Formula	Space group	Theory	Remark	Result
Mg3 O4 Sc1	Cmmm	r²SCAN	-	bulk elastic modulus 156 GPa
sigma-Ni2P2O7	P21/c	HSE	without scattering by spins	phonon thermal conductivity along a at 300 K from the BTE with HSE06 force constants 2.87 W/m·K; κL along b at 300 K (BTE, HSE06) 2.60 W/m·K; c-axis lattice thermal conductivity at 300 K from the Boltzmann transport equation with HSE06 2.38 W/m·K; orientation-averaged phonon thermal conductivity at 300 K excluding phonon-isotope scattering (BTE with the HSE06 hybrid functional) 2.65 W/m·K; κL along the highest-κL direction (BTE, HSE06, 300 K) 3.03 W/m·K
Ag1 Nb1 Ni4	F-43m	r²SCAN	-	magnetization M 0.00 Bohr magnetons per atom
Cd2MnTe3	P3m1	r2SCAN+rVV10, with PBEsol+U's ε∞	-	static dielectric constant 10.7